Calculated properties

formula & space group & case & theory & remark & result \\
\hline
a free-standing (001) film of 6 cation layers cut from polar orthorhombic (Pca21) HfO2 & - & polar axis c, 1×2 cell, with 2 × (OH⁻ added on the positive face and H⁺ added on the negative face), doped with 1 Si for Hf per 52 Å² cell, dopants in the outermost cation layer at the polarization's positive face & PBEsol on r²SCAN+rVV10 geometries & not checked against measurements; sensitive to the arrangement of H & vacuum-level offset of the doped film minus that of the undoped film (positively polarized surface relative to negatively polarized surface) -0.22 eV \\
bare α-Al2O3(0001) & - & etch step CH3F(g) → CH3 (on 1 O) + F (on 1 Al) (CH3F breaking its C-F bond), 1.37 nm² cell & r²SCAN+rVV10 & - & ZPE(TS) − ZPE(adsorbed state) -0.09 eV; ZPE(TS) − ZPE(separated reactants) -0.02 eV; ZPE correction to the adsorption energy before reaction 0.07 eV; zero-point correction to ΔEr, infinitely separated reactants to product 0.08 eV \\
α-cristobalite SiO₂(101) surface with 4.9 single silanol groups per nm² & - & band of the scissor of SiH2 bonded to two O (one mode per cell) at the reacting site after the step O-SiH3* + H2O → O-SiH2(OH)* + H2 (earlier: SiH3(NiPr2) binds at O-H and loses NiPr2 as HNiPr2), 1.6 nm² surface cell & PBEsol & not checked against measurements; the product may have lower forms; rough, from few k-points & infrared intensity per cell, sum of the two in-plane polarizations 40 km/mol \\
initially bare Si(100), with buckled dimers (p(2×2)), after adsorbing 3.4 HBr per nm² & - & 1.18 nm² cell & rev-vdW-DF2//r²SCAN+rVV10 & r2SCAN+rVV10 missed its lab check on level shifts & ΔV_vac relative to the unmodified surface, referenced to the bulk-like potential in the slab interior 0.28 eV \\
reaction CCl₂BrI(g) + e⁻ → CClBrI⁺(g) + Cl(g) + 2e⁻ & - & - & CCSD(T)//ωB97X-D3(BJ) & - & thermochemical reaction threshold ΔE(0 K) 10.60 eV \\
Al₂Lu & No. 227 & substitutional C (C_Al) in the off-centre configuration & r2SCAN & - & defect relaxation volume (192-site supercell) -5.1 Å^3; d_min(defect–Al) 2.14 Å; off-centre displacement of the C defect atom from its site 1.22 Å; Bader charge of the C defect atom -2.18 e \\
substitutional defect Te_W in an unsupported 2H-WTe₂ sheet one monolayer thick & - & - & HSE06 & the spin is unsure; may be a broken-symmetry spin state; such sites, shapes and spins missed their lab check & net spin polarization N_↑ − N_↓ in the 0 charge state 0.0 Bohr magnetons \\
Σ53 (6-41)[11-2] symmetric tilt grain boundary in bcc Mo & - & - & r2SCAN & - & shortest Mo-Mo contact 2.38 Å \\
AlCpI2 adsorbed on Al-terminated Al3Ti(110) & - & - & detailed balance with unit sticking on optB88-vdW//rev-vdW-DF2 & the same calculation in rev-vdW-DF2 missed its lab check on binding energies; some starts fell apart, so it may be short-lived & log10 k_des(200 °C) in s⁻¹ -7.3; log10 k_des(300 °C) in s⁻¹ -2.9; log10 k_des(400 °C) in s⁻¹ 0.1 \\
free-standing (01-11) film of 6 cation layers cut from hexagonal (P-3m1) La2O3 & - & 2×1 slab with H₂O adsorbed on both sides, 3 per 55 Å² on each, indexed to a 3.9 × 3.9 × 6.1 Å cell & LDA on r²SCAN+rVV10 geometries & not checked against measurements; sensitive to the arrangement of H & absolute vacuum-level difference between the two surfaces 0.00 eV \\
aqueous oxidation of the Si-H bond of Si(SiH3)3-H (a cluster model of silicon) by H2O2 with F⁻ & - & 3 further explicit waters, etchant at 1 mol/L, its parts already together, an alternative to the lowest path found, multistep oxidation & PBE0-D3(BJ)/SMD//B3LYP-D4 & this method missed its lab check & effective activation Gibbs energy at 25 °C (maximum rise above the lowest preceding minimum, reactants included) 120.9 kJ/mol \\
amorphous In-Ga-Zn-O (In:Ga:Zn = 5:1:3) & - & Ga atom (bonded to 4 O and 1 H; to 4 O without the defect; 1.70 Å from the defect) at interstitial H (charge -1; as H on metal; nearest metals Zn at 1.7 Å, Ga at 1.7 Å, Zn at 2.8 Å, Zn at 2.9 Å and Ga at 3.1 Å) & LAK on r²SCAN geometries & such values missed their lab check; a learned potential made the glass; usually not the lowest form at this charge; includes a lasting rearrangement of the glass & NQCC C_Q for Ga-71 -21.8 MHz \\
InGaZnO₄ (amorphous, quench rate = 270 K/ps) & - & O atom (neighbours Ga at 1.92 Å (which has 4 O), In at 2.19 Å (3 O), In at 2.34 Å (5 O), In at 2.40 Å (6 O); 2.75 Å from the defect) at an O vacancy holding one H (charge 0; as H on metal; the missing O was bonded to 2 In and 2 Zn; nearest metals Zn at 1.9 Å, In at 2.0 Å, In at 2.5 Å, Zn at 2.8 Å and In at 3.5 Å) & LAK on r²SCAN geometries & not checked against measurements; a learned potential made the glass; this form is never the stable one in HSE06 & one-third of the trace of the ¹⁷O hyperfine tensor -32.3 MHz; smallest-magnitude ¹⁷O A-tensor principal component -22.3 MHz; principal value of A(¹⁷O) with the second-largest magnitude -22.6 MHz; ¹⁷O HFC tensor principal value of greatest magnitude -51.9 MHz \\
reaction Co(iPr-dad)2(g) + 2 SiH2Cl2(g) → CoSi2(s) + 2 CH3CN(g) + 5 C2H2(g) + 2 HCN(g) + 7 H2(g) + 4 HCl(g) & - & iPr-dad: 1,4-diisopropyl-1,4-diazabutadiene & r²SCAN+rVV10//rev-vdW-DF2 & this method missed its lab check, putting depositions too far uphill & reaction energy from total electronic energies 23.23 eV; reaction free energy at 200 °C with each gas at 1 bar 9.05 eV; reaction free energy at 300 °C with each gas at 1 bar 6.59 eV; reaction free energy at 400 °C with each gas at 1 bar 4.11 eV \\
NH₃ on a fluorinated bixbyite Y₂O₃(111) slab with 9.3 surface F per nm² & - & adsorbed as the whole molecule, 0.52 per square nanometre & r²SCAN+rVV10 & one of several forms of this termination & surface distortion energy 0.10 eV; adsorbate deformation energy 0.00 eV; interaction energy between the distorted adsorbate and distorted surface -1.11 eV; nonlocal vdW term of the adsorption energy -0.11 eV; zero-point vibrational energy difference upon adsorption 0.10 eV; highest harmonic wavenumber of the adsorbate 3588 cm⁻¹ \\
Al on the Hf sublattice at the 180° domain boundary on (100) in polar orthorhombic Hf₀.₅Zr₀.₅O₂ (Pca2_1, No. 29) & - & with the tetragonal pattern reversed and the polar layers in register, cations ordered in planes that alternate along c, charge -1, defect at (0, 0, 0) of the non-polar parent's cell, one defect per 51 Å² of wall, wall moving with oxygen crossing the cation plane & r²SCAN+rVV10 & not checked against measurements; the wall slides freely from some places; uncorrected for its images' field, which can attract the wall & Ea for domain-wall motion past the defect (overall, easy direction) 0.383 eV; largest overall uphill energy for the domain wall to get past the defect, harder of the two directions 0.540 eV \\
reaction of HF with YCl₂(H₂O)–OY(OH)₂(H₂O) (model compound for Y₂O₃) that cleaves the Y–O linkage in aqueous solution & - & pathway with the entering group first bound to the metal, at 1 M etchant with 3 more explicit waters & r²SCAN-D4/SMD//B3LYP-D4 & this method missed its lab check; the change with temperature is unreliable; the metal has fewer neighbors than in many solids, so may react far more easily than its film; the metal may hold too few waters; ωB97M-V's barriers on metals are below measured ones; forms with a further bridge, which can be much lower, were left out & log10 of the Eyring rate constant per bond (s⁻¹) at 80 °C and 1 M etchant 7.0 \\
gas-phase ion-pair formation e⁻ + SiMe3(OH) → SiMe3⁺ + OH⁻ + e⁻ & - & - & B2GP-PLYP-D3(BJ)//ωB97X-D3(BJ) & not checked against measurements & thermochemical reaction threshold ΔE(0 K) 9.97 eV \\
porous organosilicate glass (SiCOH) with two methyl groups to three Si (modelled as Si27C18O45H54) & - & one Cl2 molecule, at one cell's bottleneck, centred 2.9 Å from the nearest atom of the undisturbed glass, closest contact Cl to H 3.04 Å & transition-state theory on r²SCAN+rVV10 & not checked against measurements; the glass is a bond-switching model; may hold only below about 10^4 Pa; for the intact gas, which may also react with the glass; what the saddle joins is unconfirmed; one of the path's saddles is unconfirmed, so the barrier may be too low; the top is approximate, as no saddle converged; uncertain by an order of magnitude or more; a real film may be far more permeable & log10 of that cell's dilute-gas permeability in mol/(m s Pa) at 25 °C -10.1 \\
amorphous In-Ga-Zn-O (In:Ga:Zn = 2:1:1) & - & O atom (of those within 4 Å) whose 1s level changes most at an O vacancy (charge +2) & r²SCAN ΔSCF & not checked against measurements; a learned potential made the glass; without the cell's charged background, about 0.2 eV higher per unit of positive charge; some sites aren't minima in HSE06; some sites include a lasting rearrangement of the glass & avg. ΔBE(O 1s) (5 sites bonded to 1 In + 1 Ga + 1 Zn, vs. mean O BE of the defect-free film) 0.32 eV \\
reaction FeOCl(g) → FeCl(g) + O(g) & - & - & ωB97M-V//ωB97X-D3(BJ) & not checked against measurements; unsure, as CCSD(T) disagrees; a ground state's spin is unsure & bond dissociation energy at 0 K 4.43 eV \\
ScAgGe & No. 189 & r2SCAN-optimized geometry & LAK & - & ⟨vF⟩ 3.37 ×10⁵ m/s \\
bare Ru(0001) as against amorphous SiO₂ with 4.1 × 10¹⁴ OH/cm² & - & initial uptake of AlCl3 with no inhibitor, gas-phase precursor at a pressure of 10 Pa & transition-state theory on rev-vdW-DF2//r²SCAN+rVV10 (no better than guessing on published processes) & this method missed its lab check on sticking probabilities; first steps on ideal surfaces, not a film's selectivity; one patch of a glass that a learned potential made; the reference surface relaxed to a lower form; the slab has a lower form; this approach missed its lab check on selectivity; uptake on Ru(0001) may be too high; uptake on SiO2 may be too high & log10 of the Ru(0001)/SiO₂ uptake rate ratio at 150 °C 0.0; log10 of the Ru(0001)/SiO₂ uptake rate ratio at 250 °C 0.0; log10 of the Ru(0001)/SiO₂ uptake rate ratio at 350 °C 0.0 \\
amorphous In-Ga-Zn oxide (In:Ga:Zn = 1:1:2) & - & In atom (neighbours O at 2.06, 2.12, 2.14 and 2.37 Å; nearest metal Zn at 2.80 Å; 1.93 Å from the defect) with the most spin in its sphere at an O vacancy holding one H (charge 0; as H on metal; the missing O was bonded to 2 Ga and 1 Zn; nearest metals In at 1.9 Å, Zn at 2.2 Å, Ga at 2.7 Å, In at 3.0 Å and Ga at 3.1 Å) & HSE06 on r²SCAN geometries & not checked against measurements; a learned potential made the glass; it may ionize in a larger cell; this method's Ga and In couplings were 30 to 70% too small in two measured radicals; the isotropic part lacks core polarization; this form is never the stable one in HSE06 & a_iso(¹¹⁵In) 4380 MHz; smallest-magnitude eigenvalue of the In-115 hyperfine matrix 4293 MHz; ¹¹⁵In A-tensor principal value (middle by absolute value) 4299 MHz; principal hyperfine parameter Aii of ¹¹⁵In (largest in magnitude) 4548 MHz \\
β-Si₃N₄ & - & Li_Si, defect charge -3, concentration 1e20 cm⁻³, carrier-phonon scattering not included & PBEsol (partly with r²SCAN force constants) + T-matrix and Boltzmann transport & the same calculation in r2SCAN missed its lab check on dopants that give free carriers; the defect's scattering is probably a little low; this method makes the pure crystal's conductivity far too high & phonon thermal conductivity normal to the c-axis at 300 K 65.1 W/(m K); phonon thermal conductivity parallel to the c-axis at T = 300 K 121 W/(m K) \\
CHCO* fragmentation step giving CH* + CO* on an Ir(211) slab & - & - & optB88-vdW//rev-vdW-DF2 & the same calculation in rev-vdW-DF2 missed its lab check & intrinsic activation energy of the surface step, from the adsorbed reactant 0.44 eV \\
Cu(111) (clean surface) & - & P atom (bonded to 4 Cu of the surface) of reacted PCl3 (split into P (on Cu) and 3 × Cl (on Cu)), adsorbate coverage of 1.14 per nm² & RPBE ΔSCF on r²SCAN+rVV10 geometries & not checked against measurements; other products may be lower & P 2p3/2 BE shift from P with 3 bonded Cl neighbors in PCl₃ vapor (WF of the adsorbate-free surface added) -7.13 eV \\
2H-stacked MoS₂ (P63/mmc) in which vanadium substitutes for 2% of the molybdenum atoms (impurity density 3.7×10²⁰ cm⁻³) & - & layered crystal in bulk form, neutral dopant superlattice, r2SCAN+rVV10 cell parameters of the undoped host, SOC excluded & LAK on r²SCAN+rVV10 geometries & the same calculation in HSE06 missed its lab check & calculated Δ(EC − EV) of the pristine host with the same density p of jellium-compensated holes 0.002 eV; optical mass of the pristine host at the same hole density with compensating jellium 0.781 m_0; unscreened plasma energy of the undoped host at the same hole concentration with a jellium background 0.807 eV \\
bare W(110) versus amorphous Si3N4 with 4.3 NH2 and 4.3 NH per nm² & - & initial uptake of trichloro(cyclopentadienyl)hafnium after the inhibitor bis(dimethylamino)dimethylsilane (100 Pa; a layer with a one-molecule gap in each cell wherever it stays), precursor at 10 Pa & transition-state theory on optB88-vdW//r²SCAN+rVV10 (no better than guessing on published processes) & r2SCAN+rVV10 missed its lab check on sticking probabilities; first steps on ideal surfaces, not a film's selectivity; one patch of a glass that a learned potential made; the slab has a lower form; this approach missed its lab check on selectivity; uptake on W(110) may be too high & log10 of the W(110)/Si₃N₄ uptake rate ratio at 150 °C 0.4; log10 of the W(110)/Si₃N₄ uptake rate ratio at 250 °C 1.5; log10 of the W(110)/Si₃N₄ uptake rate ratio at 350 °C 2.3 \\
gaseous [Ir(CO)4]2 & - & - & PBE0-D3(BJ) & - & Ir-C bond length (central atom to ligand) 1.912 Å; IAO atomic charge at the Ir centre 0.65 e; net Bader charge on the Ir center 0.54 e; intramolecular distance between the two central atoms 2.860 Å \\
zincblende GaAs & No. 216 & Hᵢ, defect charge +1, concentration 1e20 cm⁻³, carrier-phonon scattering not included & r²SCAN + T-matrix and Boltzmann transport & this method missed its lab check on dopants that give free carriers; the defect's scattering is probably a little low; rough, as an atom is too loosely held to be harmonic & LTC at 300 K with the defect modelled as massless and altering only the interatomic force constants 27.5 W/(m K) \\
YAl2Si2 & P-3m1 & r2SCAN structure & HSE06 & - & ballistic-limit conductance per cross-sectional area, current crossing the (0001) plane 0.144 ×10¹⁵ S/m²; ballistic-limit conductance per cross-sectional area, current crossing the (101̄0) plane 0.520 ×10¹⁵ S/m²; ballistic-limit conductance per cross-sectional area, current crossing the (112̄0) plane 0.524 ×10¹⁵ S/m²; ballistic-limit conductance per cross-sectional area, current crossing the (101̄1) plane 0.463 ×10¹⁵ S/m² \\